First-principles data

compound; symmetry; system; theory; remark; smallest-magnitude principal value of the ²⁹Si hyperfine tensor [MHz]; ²⁹Si hyperfine parameter A2 (principal values ordered by magnitude) [MHz]; ²⁹Si A-tensor eigenvalue of greatest magnitude [MHz]
4H-silicon carbide; P6₃mc, #186; silicon-on-carbon antisite paired with a substitutional titanium impurity at the silicon site (SiC–TiSi), 4H polytype, charge +3, spin 1/2, on the quasi-cubic site of C and the quasi-cubic site of Si, about Cs symmetry, nucleus: Si with 4 C at 1.85 to 1.92 Å, 2.81 Å from the atom with the most spin, mean of 2 alike; DFT-HSE06; "the ground state is unsure; the isotropic part lacks core polarization"; -10.0; -10.1; -11.1